{"formula": "Ba2 Bi1 Ca1 Na3 P2", "sg": "Amm2", "xc": "DFT-PBEsol", "electron effective mass [m₀]": 0.34}
{"formula": "Hg1 W3", "sg": "Pm-3n", "xc": "DFT-PBEsol", "density of states within about 0.2 eV of the Fermi energy [states/eV per atom]": 0.387}
{"formula": "La1 Si3 Ta1", "sg": "P6_3/mmc", "xc": "DFT (LDA)", "density of states within about 0.2 eV of the Fermi energy [states/eV per atom]": 0.434}
{"formula": "Cs1 La1 S1 Te1", "sg": "R3m", "xc": "DFT-HSE06", "calculated VBM–CBM gap [eV]": 2.33}
{"formula": "Ge1 Si5 Sn2", "sg": "P-42m", "xc": "rev-vdW-DF2", "calculated VBM–CBM gap [eV]": 0.16}
{"formula": "Al2 As2 B1 P1", "sg": "I-4m2", "xc": "DFT-PBEsol", "ΔE_f [eV/atom]": -0.18}
{"formula": "Al1 Ir1 Li1 Ta1", "sg": "F-43m", "case": "+4.5% (001) biaxial strain", "xc": "r2SCAN+D3(BJ)", "calculated minimum vertical band gap [eV]": 1.254}
{"formula": "B2 N1 P1", "sg": "I-42d", "case": "uniaxially strained by +2% along [100]", "xc": "vdW-DF-cx", "strain-induced change in total energy [meV per atom]": 4.696, "uniaxial tensile stress (negative in compression) [GPa]": 8.707}
{"formula": "Hf1 O6 V1 W1", "sg": "P312", "xc": "DFT-PBEsol", "remark": "not the ground state", "density of states within about 0.2 eV of the Fermi energy [states/eV per atom]": 0.231, "spin polarization near E_F [%]": 42.91, "largest on-site spin moment [μ_B]": 1.706}
{"formula": "LaYC4", "sg": "Cmmm", "xc": "DFT-HSE06", "mean atomic volume [Å3/atom]": 15.5}
{"formula": "Hg1 O5 Zn4", "sg": "I4/m", "xc": "OFR2", "calculated VBM–CBM gap [eV]": 0.00}
{"formula": "Ca2 O3 Zn1", "sg": "P2_1/m", "xc": "DFT-HSE06", "ΔE_f [eV/atom]": -2.42}
{"formula": "FeB-type TiSi", "case": "under biaxial strain of +1% in the (001) plane, other dimensions fixed", "observed": "unstrained TiSi (Pnma): resistivity 63 μΩ cm (298 K)", "xc": "DFT-r2SCAN", "bulk resistivity at room temperature [μΩ·cm]": 22.5}
{"formula": "As4 Ga4 In1 Sb1", "sg": "Imm2", "xc": "SCAN", "remark": "doubtful: it includes the strain energy of another functional's geometry", "ΔE_f [eV/atom]": -0.29}
{"formula": "cristobalite-type AlPO4", "sg": "I-4", "case": "-3% (001) biaxial strain", "observed": "unstrained AlPO4 (phase not stated): optical gap 8.1 eV", "xc": "DFT-PBEsol", "calculated VBM–CBM gap [eV]": 5.86}
{"formula": "As1 Ga4 N2 Sb1", "sg": "Pmm2", "xc": "DFT-PBEsol", "density of states within about 0.2 eV of the Fermi energy [states/eV per atom]": 0.190}